[ωB97M-V//ωB97X-D3(BJ)] the gas-phase dissociative ionization e⁻ + IrCl(CO) → IrCl + CO⁺ + 2 e⁻ (remark: not checked against measurements): thermochemical threshold energy at 0 K = 16.59 eV
[HSE06 band edges on the r2SCAN+rVV10 line-up] short-circuited TiB2(0001)/AlN(0001)/TiB2(0001) capacitor with a wurtzite film and B-terminated electrodes, 8-cation-layer film, TiB2 electrodes (AlB2 structure) strained to the film's lattice, monodomain, sharp interfaces (remark: this method missed its lab check): electron barrier (interface that the polarization points away from) = 2.14 eV, electron barrier (interface that the polarization points toward) = 3.36 eV, hole barrier (interface that the polarization points away from) = 3.56 eV, hole barrier (interface that the polarization points toward) = 2.34 eV
[transition-state theory on CCSD(T)//PBE0-D3(BJ)] gas-phase reaction B(NHtBu)3 → B(NH2)(NHtBu)2 + Me2C=CH2 (remark: not checked against measurements): log10 of the high-pressure rate constant in s⁻¹ (200 °C) = -18.7, log10 of the high-pressure rate constant in s⁻¹ (300 °C) = -13.2, log10 of the high-pressure rate constant in s⁻¹ (400 °C) = -9.2
[transition-state theory on PBE0-D3(BJ)] gas-phase reaction Sb(SiMe3)3 + HF → Sb(SiMe3)2F + SiHMe3 (remark: not checked against measurements; the barrier from the reactants' complex may be much higher): log10 of the rate per molecule in s⁻¹ under 100 Pa of the co-reactant (200 °C) = -17.5, log10 of the rate per molecule in s⁻¹ under 100 Pa of the co-reactant (300 °C) = -13.8, log10 of the rate per molecule in s⁻¹ under 100 Pa of the co-reactant (400 °C) = -11.2
[rev-vdW-DF2] reaction Mo(acac)3(g) + 3/4 (CH3)2NNH2(g) → Mo(s) + 3/4 CH3NCH2(g) + 45/8 C2H4(g) + 3 CO2(g) + 3/4 HCN(g), acac: acetylacetonate (remark: this method missed its lab check, putting depositions too far uphill): electronic reaction energy = 5.84 eV, reaction free energy with each gas at 1 bar (200 °C) = -1.03 eV, reaction free energy with each gas at 1 bar (300 °C) = -2.33 eV, reaction free energy with each gas at 1 bar (400 °C) = -3.61 eV
[r2SCAN ΔSCF on HSE06 geometries] SiO2 on the polar faces of GaN, Si atom (bonded to 3 O at 1.64 to 1.65 Å and 1 Si at 2.42 Å; 1.4 Å from the defect's centre; 5.1 Å into the amorphous SiO2 from the interface at the Ga face (0001) of GaN) at an O vacancy (charge 0; 4.4 Å into the amorphous SiO2 from the interface at the Ga face (0001) of GaN) in a stack (remark: atoms' shifts narrowly missed their lab check; one small model of the interface; the frozen core made Si's shifts 12% too large in test molecules): core-level Si 2p binding-energy shift (relative to the mean line inside the amorphous SiO2 without the defect) = -0.82 eV
[optB88-vdW//rev-vdW-DF2] C2H2 adsorbed on Mo/Si-terminated tetragonal MoSi2(110) (remark: the same calculation in rev-vdW-DF2 missed its lab check): adsorption energy (negative if bound) = -3.03 eV, formation energy (against CH4(g) and H2(g)) = 1.40 eV
[ωB97M-V//r2SCAN+rVV10] α-cristobalite SiO2(101) with 4.9 F per nm², etch step (*O)3SiF + CF3(g) → (*O)2SiF• + *OCF3 (CF3• breaking the Si-O back bond, from the O side), 1.63 nm² cell (remark: not checked against measurements; other bonds change too): reaction energy (from the separated reactants to the product) = 0.59 eV
[PBEsol] hydroxylated (0001) surface of α-Al2O3 at a bridging OH coverage of 15.3 nm⁻², band of the O-H stretch of OH bonded to two Al (the lower in wavenumber of 2 such; 4 modes per cell) at the reacting site before the step O-H* + HfI4 → O-HfI3* + HI, in-plane cell area of 1.4 nm² (remark: not checked against measurements; rough, from few k-points): infrared intensity (per cell, summed over both in-plane directions) = 110 km/mol
[CCSD(T)//PBE0-D3(BJ)] the gas-phase reaction BH2Et → BH3 + C2H4 (remark: not checked against measurements): reaction enthalpy at 298 K = 133.4 kJ/mol
[PBEsol] scandium-doped wurtzite GaN (50% of cation sites), film orientation (0001), 0% biaxial strain, single quasi-random Ga24Sc24N48 supercell, mono-domain (remark: not checked against measurements): piezoelectric constant e33 = 2.76 C/m², piezoelectric constant e31 = -0.61 C/m², piezoelectric constant e15 = -0.19 C/m², piezoelectric constant e31,f of a clamped film = -3.10 C/m²
[ωB97M-V/SMD//B3LYP-D4] F⁻ attack on a SiH2F-GeH3 cluster representing SiGe with Si–Ge bond rupture in aqueous medium, 3 additional explicit water molecules, 1 M etchant, associative mechanism (remark: this method missed its lab check; ωB97M-V's barriers for Ge and SiGe are far above those from measured etch rates): Gibbs energy barrier at 25 °C (largest rise from the reactants or any minimum reached first) = 47.3 kJ/mol, log10 of the Eyring rate per bond in s⁻¹ (25 °C, 1 mol/L of etchant) = 4.5, log10 of the second-order Eyring rate constant per bond in L mol⁻¹ s⁻¹ (25 °C, dilute limit) = 4.8